compound & symmetry & system & theory & ionization potential (IP) [eV] \\
\hline
SrZrO$_{3}$ & C2/c, monoclinic & (001) surface, 11.1 Å thick & rVV10 & 5.5 \\
CaS$_{2}$C$_{2}$O$_{6}$F$_{6}$ & R$\bar{3}$, rhombohedral & nanosheet, 1 monolayer & LDA & 7.8 \\
BaSrCdAs2 & Cmc21 & (100) surface, 9.0 Å film & r2SCAN+D3(BJ)-ATM & 3.7 \\
Al$_{2}$AsBi & I$\bar{4}$2d, tetragonal & (110) surface, 10.6 Å thick & LDA & 5.0 \\
SnPtSe4 & - & sheet & PBEsol & 5.5 \\
Li$_{3}$SbO$_{4}$ & P2/c, monoclinic & (110) surface, 7.6 Å thick & LDA & 4.8 \\
Ca$_{2}$AlGeAs & P2$_{1}$/m, monoclinic & (010) surface, 16.9 Å thick & r2SCAN+rVV10 & 3.8 \\
half-Heusler TaIrGe & - & (110) surface, 12.6 Å thick & HSE06 & 4.6 \\